First-principles data

tetragonal ordered SnS₀.₂₅Se₀.₅Te₀.₂₅ [P4/mmm, No. 123] by LDA (remark: doubtful: it includes the strain energy of another functional's geometry) => formation enthalpy -0.37 eV per atom
cubic Co₄NbSc [F4̄3m, No. 216] by PBEsol => DOS near E_F (about ±0.2 eV) 1.278 states/eV per atom
orthorhombic AuCu₂Ir₆Ta₃ [Immm, No. 71] by HSE06 => calculated band gap 0.00 eV
rhombohedral BaB₂GeO₆ [R3̄, No. 148], +0.75% strain applied along the [0001] axis by r2SCAN (remark: without LO-TO splitting) => ω_max(Γ) 1239 cm⁻¹
trigonal GaBiTeO₆ [P312, No. 149] by r2SCAN (remark: without LO-TO splitting) => ω_max(Γ) 705 cm⁻¹
TiNbMoCu [F-43m], +0.5% biaxial strain in the (001) plane by HSE06 => min. optical phonon freq. at Γ (imag. as negative) 174.0 cm⁻¹
rhombohedral BiY₂Te [R3̄m, No. 166] by MS-PBEl => cell volume per atom 30.4 Å³ per atom
orthorhombic LiC [Immm, No. 71] by MS1 => formation enthalpy -0.09 eV per atom [observed: formation enthalpy = -59.5 kJ/mol for Li2C2 (orthorhombic, 298.15 K)]
CeMg2Si2-type Pd₂BaAs₂ by r2SCAN => DOS near E_F (about ±0.2 eV) 0.323 states/eV per atom, Drude plasma energy ħω_p averaged over directions 4.237 eV, Drude ħω_p (ab-plane component) 4.680 eV, unscreened plasma frequency along c 3.171 eV, product of resistivity and electron mean free path, averaged over directions 22.30 10⁻¹⁶ Ω m², ρλ figure of merit for basal-plane transport 19.00 10⁻¹⁶ Ω m²
orthorhombic Pb₃InLa₆ [Pmm2, No. 25] by PBEsol => formation enthalpy -0.50 eV per atom
Ca2AuMg [P4/mmm] by PBEsol => min. optical phonon freq. at Γ (imag. as negative) 30.79 cm⁻¹
cubic GaFe [Pm3̄m, No. 221] by r²SCAN+rVV10 => total magnetic moment per atom 1.11 μB/atom